Simulation summary

| Compound | Case | Functional | Remark | Result |
|---|---|---|---|---|
| 2H polytype of MoSe₂ (P63/mmc) with arsenic replacing 6.25% of the selenium (2.0×10²¹ dopant atoms per cm³) | bulk layered structure, periodically repeated neutral impurities, r2SCAN+rVV10 lattice of the pure host, spin-orbit coupling not included | TASK on r²SCAN+rVV10 geometries | the same calculation in HSE06 missed its lab check | theoretical Δ(EC − EV) of the pristine host with the same density p of jellium-compensated holes 0.012 eV |
| Al-substituted SiGe (F-43m, 0.926% Al occupancy on the Ge site, 2.2×10²⁰ cm⁻³) | neutral dopants arranged periodically in an ordered alloy, fixed undoped r2SCAN cell, without spin-orbit interaction | TASK on r²SCAN geometries | the same calculation in HSE06 missed its lab check | theoretical Δ(EC − EV) of the pristine host with the same density p of jellium-compensated holes 0.005 eV; m*_opt (undoped host + jellium, same hole concentration) 0.264 mₑ; unscreened ħω_p (undoped host, same hole concentration in jellium) 1.06 eV |
| 2H-phase WSe₂ (P63/mmc) with 4.17% Ta-for-W substitution (dopant concentration 6.7×10²⁰ cm⁻³) | bulk layered structure, periodically repeated neutral impurities, r2SCAN+rVV10 lattice of the pure host, spin-orbit coupling not included | LAK on r²SCAN+rVV10 geometries | the same calculation in HSE06 missed its lab check | theoretical Δ(EC − EV) of the pristine host with the same density p of jellium-compensated holes 0.001 eV |
| Al-substituted SiGe (F-43m, 3.7% Al occupancy on the Si site, 8.7×10²⁰ cm⁻³) | neutral dopants arranged periodically in an ordered alloy, fixed undoped r2SCAN cell, without spin-orbit interaction | r²SCAN | the same calculation in HSE06 missed its lab check | theoretical Δ(EC − EV) of the pristine host with the same density p of jellium-compensated holes 0.019 eV; m*_opt (undoped host + jellium, same hole concentration) 0.326 mₑ; unscreened ħω_p (undoped host, same hole concentration in jellium) 1.92 eV |
| H-doped SnO₂ (P42/mnm, 3.12% of O sites substituted, 1.7×10²¹ cm⁻³) | periodic dopants in the neutral charge state, lattice vectors of the r2SCAN-relaxed undoped host, spin-orbit effects omitted | TASK on r²SCAN geometries | the same calculation in HSE06 missed its lab check | theoretical energy gap change of the dopant-free host with an equal number of excess electrons in a homogeneous neutralizing background -0.030 eV; optical bandgap increase of the undoped host with as many excess electrons in a homogeneous neutralizing background 1.717 eV; electron optical effective mass (undoped host, same electron concentration, jellium background) 0.456 mₑ; bare plasma energy of the jellium-doped host at the same electron density 2.28 eV |
| SnO2 (P42/mnm) with Ta on 2.08% of the Sn sites (5.7×10²⁰ cm⁻³) | periodic array of neutral dopants, at the undoped r2SCAN lattice, no spin-orbit coupling | r²SCAN | the same calculation in HSE06 missed its lab check | theoretical energy gap change of the dopant-free host with an equal number of excess electrons in a homogeneous neutralizing background -0.003 eV; optical bandgap increase of the undoped host with as many excess electrons in a homogeneous neutralizing background 1.026 eV; electron optical effective mass (undoped host, same electron concentration, jellium background) 0.344 mₑ; bare plasma energy of the jellium-doped host at the same electron density 1.52 eV |
| β-Ga₂O₃ (C2/m) containing Cl_O defects at 9.5×10²⁰ cm⁻³ (1.67% of all O sites) | periodic array of neutral dopants, site beside 3 Ga (1 of them tetrahedral), at the undoped r2SCAN lattice, no spin-orbit coupling | TASK on r²SCAN geometries | the same calculation in HSE06 missed its lab check | theoretical energy gap change of the dopant-free host with an equal number of excess electrons in a homogeneous neutralizing background -0.034 eV; optical bandgap increase of the undoped host with as many excess electrons in a homogeneous neutralizing background 0.953 eV; electron optical effective mass (undoped host, same electron concentration, jellium background) 0.437 mₑ; bare plasma energy of the jellium-doped host at the same electron density 1.73 eV |
| SiGe (F-43m) with Ga on 1.56% of the Si sites (3.7×10²⁰ cm⁻³) | ordered alloy, periodic array of neutral dopants, at the undoped r2SCAN lattice, no spin-orbit coupling | TASK on r²SCAN geometries | the same calculation in HSE06 missed its lab check | theoretical Δ(EC − EV) of the pristine host with the same density p of jellium-compensated holes 0.009 eV; m*_opt (undoped host + jellium, same hole concentration) 0.273 mₑ; unscreened ħω_p (undoped host, same hole concentration in jellium) 1.36 eV |
| Si₃Ge (space group P-4m2) with 12.5% of the Ge atoms replaced by In (1.5×10²¹ cm⁻³) | neutral dopants arranged periodically in an ordered alloy, fixed undoped r2SCAN cell, without spin-orbit interaction | r²SCAN | the same calculation in HSE06 missed its lab check | theoretical Δ(EC − EV) of the pristine host with the same density p of jellium-compensated holes 0.032 eV; m*_opt (undoped host + jellium, same hole concentration) 0.376 mₑ; unscreened ħω_p (undoped host, same hole concentration in jellium) 2.35 eV |